Simulation summary

pristine Ta(110), ordered monolayer of the phosphonic acid C11H25O3P (R-PO(OH)2 → RPO3H* + ½ H2, R = undecyl), 4.35 molecules per square nanometre, with 1 in the computational cell by optB88-vdW on rev-vdW-DF2 geometries (remark: this kind of calculation missed its lab check; such changes were mostly too negative; noisy by about 0.05 eV) → change in work function on coating -2.46 eV
TaO(OH)3(H2O)2 + C6H13NO4 = Ta(C6H10NO4)(OH)2(H2O) + 3 H2O (aqueous), ligand, in any protonation state: bicinate by ωB97M-V/SMD//B3LYP-D4 with no outer waters (remark: not checked against measurements, and ωB97M-V/SMD's mean absolute error on binding constants is 9.3 log units) → log10 of the equilibrium constant at 25 °C 11.4, standard Gibbs energy of reaction at 25 °C -65.1 kJ/mol